{"formula": "Co2Ni", "sg": "Pnma", "xc": "r2SCAN meta-GGA", "magnetic moment per atom [μB/atom]": 1.46}
{"formula": "Fe4 Ir1 Ta1", "sg": "P3m1", "xc": "r2SCAN meta-GGA", "magnetic moment per atom [μB/atom]": 1.72}
{"formula": "Bi3 S1 Te2", "sg": "P-3m1", "xc": "vdW-DF-cx", "magnetic moment per atom [μB/atom]": 0.00}
{"formula": "Ga1 La5 Te4", "sg": "I4/m", "xc": "r2SCAN+rVV10", "magnetic moment per atom [μB/atom]": 0.00}
{"formula": "Sm2Dy3Ga4", "sg": "P21/c", "xc": "r2SCAN meta-GGA", "remark": "4f moments left out", "magnetic moment per atom [μB/atom]": 0.00}
{"formula": "Cu2 Hf1 Na2 S4", "sg": "C2/m", "xc": "HSE06 hybrid DFT", "magnetic moment per atom [μB/atom]": 0.00}
{"formula": "In5 K1 Pt2", "sg": "Immm", "xc": "r2SCAN meta-GGA", "magnetic moment per atom [μB/atom]": 0.00}
{"formula": "In3 Rh4 Tb2", "sg": "Cmce", "xc": "r2SCAN meta-GGA", "remark": "4f moments left out", "magnetic moment per atom [μB/atom]": 0.00}
{"formula": "trithorium tetranitride", "sg": "R-3m", "xc": "r2SCAN+rVV10", "magnetic moment per atom [μB/atom]": 0.00}
{"formula": "Hf1 N4 Ta3", "sg": "Pm-3m", "xc": "r2SCAN meta-GGA", "magnetic moment per atom [μB/atom]": 0.00}
{"formula": "Cu6 Mn9 O20", "sg": "P-1", "xc": "r2SCAN+U", "remark": "the magnetic order is undecided", "magnetic moment per atom [μB/atom]": 0.83}
{"formula": "InGaTe", "sg": "P3m1", "xc": "HSE06 hybrid DFT", "magnetic moment per atom [μB/atom]": 0.00}
{"formula": "Ni1 Pt1 Sc2", "sg": "Fm-3m", "xc": "r2SCAN meta-GGA", "magnetic moment per atom [μB/atom]": 0.00}
{"formula": "Cu13 Ni3", "sg": "C2/m", "xc": "r2SCAN meta-GGA", "magnetic moment per atom [μB/atom]": 0.00}
{"formula": "Al1 Sb1 Te1 Zn1", "sg": "R3m", "xc": "r2SCANh", "magnetic moment per atom [μB/atom]": 0.00}
{"formula": "Ba2BiNbO6", "sg": "C2/m", "xc": "r2SCAN+rVV10", "magnetic moment per atom [μB/atom]": 0.00}
{"formula": "Hf1 O5 Sc2", "sg": "Cmcm", "xc": "r2SCAN meta-GGA", "magnetic moment per atom [μB/atom]": 0.00}
{"formula": "Ba2CaP2", "sg": "Cmc21", "xc": "HSE06 hybrid DFT", "magnetic moment per atom [μB/atom]": 0.00}
{"formula": "Zr5Ga3", "sg": "P63/mcm", "xc": "r2SCAN meta-GGA", "remark": "the magnetic order is undecided", "magnetic moment per atom [μB/atom]": 0.15}
{"formula": "struvite-type TlMgPO4·6H2O", "xc": "r2SCAN+rVV10", "magnetic moment per atom [μB/atom]": 0.00}
{"formula": "Ba1 Ca1 Mg1 P2", "sg": "Cmc2_1", "xc": "r2SCAN meta-GGA", "magnetic moment per atom [μB/atom]": 0.00}
{"formula": "Ti3 W1", "sg": "P2_1/m", "xc": "r2SCAN meta-GGA", "magnetic moment per atom [μB/atom]": 0.00}
{"formula": "O6 Sc1 Y3", "sg": "Ia-3", "xc": "r2SCAN+rVV10", "magnetic moment per atom [μB/atom]": 0.00}
{"formula": "CaBe2As2", "sg": "P-3m1", "xc": "HSE06 hybrid DFT", "magnetic moment per atom [μB/atom]": 0.00}